First-principles data

WC gives orthorhombic Zr4RhCu (space group Cmmm, orthorhombic) (constrained to the Ti4RhCu lattice) an electronic DOS in a window of about ±0.2 eV centered on the Fermi energy of 0.444 states/eV per atom.
r2SCAN+rVV10 predicts that Hf3Co4Zn (space group R-3m) has an electronic DOS in a window of about ±0.2 eV centered on the Fermi energy of 0.347 states/eV per atom, a spin polarization around the Fermi energy of 54.73 % and a highest spin magnetic moment among all atomic sites of 1.090 μB.
mBEEF gives tetragonal Hf3TaPd2 (space group P4mm, tetragonal) an electronic DOS in a window of about ±0.2 eV centered on the Fermi energy of 0.598 states/eV per atom.
LDA gives orthorhombic W3Ir5 (space group Amm2, orthorhombic) an electronic DOS in a window of about ±0.2 eV centered on the Fermi energy of 0.575 states/eV per atom.
optB88-vdW gives cubic V3Mo5 (space group Im-3m, cubic) an electronic DOS in a window of about ±0.2 eV centered on the Fermi energy of 0.553 states/eV per atom.
HSE06 gives In2GaAsBi2 (space group Cm) an electronic DOS in a window of about ±0.2 eV centered on the Fermi energy of 0.329 states/eV per atom.
PBEsol predicts that tetragonal ordered Ba1.5Ca0.5Mg (space group P4/mmm, tetragonal) has an electronic DOS in a window of about ±0.2 eV centered on the Fermi energy of 1.117 states/eV per atom, a Voigt–Reuss–Hill shear modulus of 10.00 GPa, a Hill Young's modulus E_H of 24.65 GPa, an elastic stiffness constant C11 of 23.94 GPa, an elastic stiffness constant C12 of 9.63 GPa and an elastic stiffness constant C13 of 12.70 GPa.
r2SCAN+D3(BJ) predicts that trigonal NbPtS2Se2 (space group P-3m1, trigonal) has an electronic DOS in a window of about ±0.2 eV centered on the Fermi energy of 0.419 states/eV per atom.
HSE06 predicts that monoclinic ordered LaP0.25As0.25Sb0.5 (space group P2/m, monoclinic) ([001] axis strained uniaxially by +1%) has an electronic DOS in a window of about ±0.2 eV centered on the Fermi energy of 0.059 states/eV per atom, a strain-induced change in total energy of 0.803 meV/atom and a uniaxial tensile stress (negative in compression) of 0.839 GPa.
PBEsol predicts that rhombohedral Hf2Mo3Pt (space group R-3m, rhombohedral) has an electronic DOS in a window of about ±0.2 eV centered on the Fermi energy of 0.908 states/eV per atom, a Voigt–Reuss–Hill shear modulus of 74.37 GPa, a Hill Young's modulus E_H of 200.3 GPa, an elastic stiffness constant C11 of 321.6 GPa, an elastic stiffness constant C12 of 190.0 GPa and an elastic stiffness constant C13 of 145.5 GPa.
mBEEF predicts that cubic MgZr3 (space group Pm-3m, cubic) has an electronic DOS in a window of about ±0.2 eV centered on the Fermi energy of 1.070 states/eV per atom.
N12 gives hexagonal ordered Nb2Ge0.5Si0.5N (space group P-6m2, hexagonal) an electronic DOS in a window of about ±0.2 eV centered on the Fermi energy of 0.494 states/eV per atom.